Computed values

HSE06, as a correction to r²SCAN+rVV10 gives the (010) surface of CaSn2O3 (space group Pnma) an ionisation energy by HSE06 of 5.15 eV and an electron affinity by HSE06 of 3.04 eV. r2SCAN meta-GGA predicts that LaB5C (space group P4mm) has a formation energy of -0.36 eV/atom. HSE06 hybrid DFT predicts that orthorhombic SrCu2GeSe4 (space group Ama2, orthorhombic) has a calculated band gap of 1.71 eV. HSE06 hybrid DFT predicts that Ca2BiMnO6 (space group Cmc21) has a calculated band gap of 3.03 eV.